[r2SCAN] ZrMnGe, (001)-oriented film, thickness: approx. 14 Å, indexing: ordered cell: net magnetic moment = 0.76 μB per atom
[r2SCAN] LiSr4Nb3O12 (space group Im-3m): formation energy = -3.14 eV per atom
[HSE06] ZrS (space group P4/nmm), Br substituting for S, 1 in 16: density of states within about 0.4 eV of the Fermi level = 0.448 states/eV per atom
[rVV10] monoclinic HfS3 (space group P21/m), Lu incorporated on the Hf sublattice, 1 of 8 replaced (remark: doubtful): substitution energy = 0.49 eV
[vdW-DF-cx] orthorhombic SrSeO3(100) (space group Pnma), 18.7-Å-thick slab: ionization potential = 5.34 eV
[r2SCAN] hexagonal LaH3O3 (space group P63/m): theoretical widest gap near the Fermi level = 4.291 eV, theoretical gap between filled and empty levels = 4.291 eV
[PET-OMat-S (machine-learned potential)] NbRh2Al3 (space group P4/mmm): lowest optical phonon at the zone centre (negative if imaginary) = 106.7 cm⁻¹
[PBEsol] triclinic AgGa2S3I (space group P1), neutral vacant S site (next to 3 Ga), supercell size: 35 atoms: mean outward shift of the defect site's first shell of neighbours = -0.114 Å, largest shift of a host atom = 0.512 Å
[r2SCAN] tetragonal Ba2Pd4ZnAs3 (space group P-4m2), Au incorporated on the Pd sublattice (site 2 of 3), 1 of 16 replaced: density of states within about 0.4 eV of the Fermi level = 0.457 states/eV per atom
[PBEsol] tetragonal Zr2Ta3C5(110) (space group I4/mmm), 9.1-Å-thick slab: work function = 3.57 eV
[PBEsol] BaSrIn, (110)-oriented film, ≈14 Å thick, Ba → Na substitution at the outermost Ba sites: density of states within about 0.2 eV of the Fermi level = 1.322 states/eV per atom
[rVV10] trigonal Pd3V2S8 (space group P-3m1), two-dimensional structure, 1L: cleavage energy = 0.45 J/m²
[r2SCAN] orthorhombic InAlBP3 (space group Pmn21), Sn incorporated on the In sublattice, 1 of 4 replaced (remark: doubtful): substitution energy = 1.24 eV
[r2SCAN] hexagonal Zr2V3Ru(10-10) (space group P63/mmc), 9.0-Å-thick slab: surface energy = 2.40 J/m²
[PBEsol] rhombohedral SrCaNF(11-20) (space group R3m), 9.0-Å-thick slab: ionization potential = 2.59 eV
[r2SCAN] orthorhombic SnZrS3(010) (space group Pnma), 5.5-Å-thick slab: ionization potential = 6.02 eV
[r2SCAN] K3NaFeCl6 (space group R-3c), Rb substituting for K, 1 in 12: lattice constant a = 12.04 Å, lattice constant c = 13.78 Å, mean distance from the doped site to its 8 nearest neighbours = 3.290 Å, change in volume per atom = 0.799 %
[PBEsol] NbCo2Cu (space group Fm-3m), neutral Co vacancy, 32-atom cell, from the pure elements: formation energy = 1.21 eV
[LDA] Ge2Si3C5 (space group Imm2), sheet, 1 layer (remark: doubtful): work function = 4.63 eV
[PBEsol] tetragonal Mn3Si4(101) (space group I4/mmm), 8.5-Å-thick slab: density of states within about 0.2 eV of the Fermi level = 0.550 states/eV per atom, spin polarisation near the Fermi level = -3.66 %, largest spin moment on one atom = 2.793 μB
[r2SCAN] rhombohedral Y5Sc3As7P (space group R3m): formation energy = -1.74 eV per atom
[PBEsol] tetragonal InGa2Te4 (space group I-42m): volume = 31.7 Å³ per atom
[HSE06] hexagonal TiAl2 (space group P63/mmc), neutral vacant Al site (site 2 of 2), Ti-rich case, periodic cell with 36 atoms (remark: doubtful: it includes the strain energy of another functional's geometry): formation energy = 0.59 eV
[PBEsol] rhombohedral SrMg2Rh (space group R3m), Cd incorporated on the Mg sublattice (site 1 of 2), 1 of 16 replaced: substitution energy = -0.26 eV